Computed values

According to DFT (PBEsol), Ga6As3P2Sb (space group Cm) has an energy of mixing from Ga6P5Sb and Ga6As5Sb in the Cm structure of 16.30 meV/atom.